DFT results

According to PBEsol+DMFT, Ti4Co3IrP4 in P-43m has a largest persistent d-electron local moment in the paramagnet of 0.000 μ_B and a max. instantaneous d moment of 1.571 μ_B.
At the PBEsol+DMFT level, orthorhombic La2NiCuSi4 (lanthanum nickel copper silicide) in Amm2, #38 ((001) plane strained biaxially by +2.4%) shows a largest persistent d-electron local moment in the paramagnet of 0.027 μ_B, a max. instantaneous d moment of 0.985 μ_B and a ratio of the quasiparticle effective mass to the band mass of 1.048.
According to PBEsol+DMFT, tetragonal Ca3V2O7 (calcium vanadium oxide) in I4/mmm, #139 (at the lattice parameters of Sr3V2O7) has a largest persistent d-electron local moment in the paramagnet of 0.522 μ_B, a max. instantaneous d moment of 1.582 μ_B and a ratio of the quasiparticle effective mass to the band mass of 1.792.
According to PBEsol+DMFT, tetragonal IrNiSi (iridium nickel silicide) in P4/nmm, #129 has a largest persistent d-electron local moment in the paramagnet of 0.088 μ_B, a max. instantaneous d moment of 0.985 μ_B and a ratio of the quasiparticle effective mass to the band mass of 1.149.
According to PBEsol+DMFT, tetragonal TiPdAu intermetallic in I4mm, #107 has a largest persistent d-electron local moment in the paramagnet of 0.134 μ_B, a max. instantaneous d moment of 1.609 μ_B and a ratio of the quasiparticle effective mass to the band mass of 1.161.
According to PBEsol+DMFT, tetragonal Co6LiZnGa4 intermetallic in I4/mmm, #139 ((100) plane strained biaxially by -0.5%) has a largest persistent d-electron local moment in the paramagnet of 0.209 μ_B, a max. instantaneous d moment of 1.376 μ_B and a ratio of the quasiparticle effective mass to the band mass of 1.530.
At the PBEsol+DMFT level, Ca2Ni3As in R-3m shows a largest persistent d-electron local moment in the paramagnet of 0.071 μ_B, a max. instantaneous d moment of 0.940 μ_B and a ratio of the quasiparticle effective mass to the band mass of 1.261.
According to PBEsol+DMFT, tetragonal Nb4Ag intermetallic in I4/m, #87 has a largest persistent d-electron local moment in the paramagnet of 0.127 μ_B, a max. instantaneous d moment of 1.748 μ_B and a ratio of the quasiparticle effective mass to the band mass of 1.123.
According to PBEsol+DMFT, VFeRhPt in Pmmm has a largest persistent d-electron local moment in the paramagnet of 1.272 μ_B, a max. instantaneous d moment of 2.185 μ_B and a ratio of the quasiparticle effective mass to the band mass of 2.156.
According to PBEsol+DMFT, orthorhombic PtPdGe2 (platinum palladium germanide) in Pmn21, #31 ((001) plane strained biaxially by +1.5%) has a largest persistent d-electron local moment in the paramagnet of 0.019 μ_B, a max. instantaneous d moment of 0.776 μ_B and a ratio of the quasiparticle effective mass to the band mass of 1.009.
According to PBEsol+DMFT, trigonal MoPtSe2Te2 in P-3m1, #164 has a largest persistent d-electron local moment in the paramagnet of 0.222 μ_B, a max. instantaneous d moment of 1.875 μ_B and a ratio of the quasiparticle effective mass to the band mass of 1.185.
According to PBEsol+DMFT, trigonal Ta3CrAl2C2 (tantalum chromium aluminum carbide) in P3m1, #156 has a largest persistent d-electron local moment in the paramagnet of 0.382 μ_B, a max. instantaneous d moment of 1.989 μ_B and a ratio of the quasiparticle effective mass to the band mass of 1.163.
According to PBEsol+DMFT, trigonal Ti4S5Se2Te in P3m1, #156 (at the lattice parameters of Mo4S5Se2Te) has a largest persistent d-electron local moment in the paramagnet of 0.307 μ_B, a max. instantaneous d moment of 1.588 μ_B and a ratio of the quasiparticle effective mass to the band mass of 1.174.
At the PBEsol+DMFT level, tetragonal BaNiPdP4 (barium nickel palladium phosphide) in I-4m2, #119 shows a largest persistent d-electron local moment in the paramagnet of 0.066 μ_B, a max. instantaneous d moment of 0.979 μ_B and a ratio of the quasiparticle effective mass to the band mass of 1.115.
According to PBEsol+DMFT, orthorhombic MnFe5GeGa in Amm2, #38 (uniaxially strained by +0.5% along [010]) has a largest persistent d-electron local moment in the paramagnet of 2.164 μ_B and a max. instantaneous d moment of 2.763 μ_B.
According to PBEsol+DMFT, cubic MnCo15 intermetallic in Pm-3m, #221 has a largest persistent d-electron local moment in the paramagnet of 3.273 μ_B and a max. instantaneous d moment of 3.510 μ_B.
At the PBEsol+DMFT level, Ni2Pt in P-3m1 shows a largest persistent d-electron local moment in the paramagnet of 0.425 μ_B, a max. instantaneous d moment of 1.054 μ_B and a ratio of the quasiparticle effective mass to the band mass of 2.366.
At the PBEsol+DMFT level, tetragonal Nb4ZrC4 (niobium zirconium carbide) in I4/m, #87 shows a largest persistent d-electron local moment in the paramagnet of 0.064 μ_B, a max. instantaneous d moment of 1.662 μ_B and a ratio of the quasiparticle effective mass to the band mass of 1.046.
At the PBEsol+DMFT level, Fe2CuPdTe8 in C2/m shows a largest persistent d-electron local moment in the paramagnet of 0.627 μ_B, a max. instantaneous d moment of 1.726 μ_B and a ratio of the quasiparticle effective mass to the band mass of 1.433.
At the PBEsol+DMFT level, tetragonal Ti3Ru2Ir intermetallic in I4/mmm, #139 ((001) plane strained biaxially by -1.2%) shows a largest persistent d-electron local moment in the paramagnet of 0.095 μ_B, a max. instantaneous d moment of 1.568 μ_B and a ratio of the quasiparticle effective mass to the band mass of 1.137.
According to PBEsol+DMFT, tetragonal Hf3MoC4 (hafnium molybdenum carbide) in I4/mmm, #139 has a largest persistent d-electron local moment in the paramagnet of 0.173 μ_B, a max. instantaneous d moment of 1.749 μ_B and a ratio of the quasiparticle effective mass to the band mass of 1.063.
At the PBEsol+DMFT level, tetragonal Li3NbO4 (lithium niobium oxide) in I-42m, #121 (at the lattice parameters of Li3VO4) shows a largest persistent d-electron local moment in the paramagnet of 0.000 μ_B and a max. instantaneous d moment of 1.409 μ_B.
At the PBEsol+DMFT level, Mn2PdAu3 in Cmmm shows a largest persistent d-electron local moment in the paramagnet of 3.892 μ_B and a max. instantaneous d moment of 3.976 μ_B.
At the PBEsol+DMFT level, Cr in Im-3m (+6.75% shear strain between [001] and [110]) shows a largest persistent d-electron local moment in the paramagnet of 0.054 μ_B, a max. instantaneous d moment of 1.926 μ_B and a ratio of the quasiparticle effective mass to the band mass of 1.232.
According to PBEsol+DMFT, cubic TiBi intermetallic in Pm-3m, #221 has a largest persistent d-electron local moment in the paramagnet of 0.478 μ_B, a max. instantaneous d moment of 1.763 μ_B and a ratio of the quasiparticle effective mass to the band mass of 1.387.
According to PBEsol+DMFT, Ni2Se3 in Cmcm has a largest persistent d-electron local moment in the paramagnet of 0.055 μ_B and a max. instantaneous d moment of 0.984 μ_B.
According to PBEsol+DMFT, tetragonal ZrMnPd6 intermetallic in P4/mmm, #123 has a largest persistent d-electron local moment in the paramagnet of 4.089 μ_B and a max. instantaneous d moment of 4.168 μ_B.
At the PBEsol+DMFT level, hexagonal Y3Pt2Ni3 intermetallic in P-62m, #189 shows a largest persistent d-electron local moment in the paramagnet of 0.060 μ_B, a max. instantaneous d moment of 0.995 μ_B and a ratio of the quasiparticle effective mass to the band mass of 1.173.
At the PBEsol+DMFT level, D022 NbPd3 in I4/mmm (+3% biaxial strain in the (110) plane) shows a largest persistent d-electron local moment in the paramagnet of 0.181 μ_B, a max. instantaneous d moment of 1.783 μ_B and a ratio of the quasiparticle effective mass to the band mass of 1.159.
At the PBEsol+DMFT level, VAu4 in C2/m (+1% biaxial strain in the (100) plane) shows a largest persistent d-electron local moment in the paramagnet of 2.825 μ_B and a max. instantaneous d moment of 3.129 μ_B.
At the PBEsol+DMFT level, orthorhombic RuAl2 intermetallic in Fddd, #70 ((001) plane strained biaxially by -2%) shows a largest persistent d-electron local moment in the paramagnet of 0.000 μ_B and a max. instantaneous d moment of 1.392 μ_B.
According to PBEsol+DMFT, CrMoAs2 in Pmc21 (at 4 GPa) has a largest persistent d-electron local moment in the paramagnet of 0.877 μ_B, a max. instantaneous d moment of 2.172 μ_B and a ratio of the quasiparticle effective mass to the band mass of 1.593.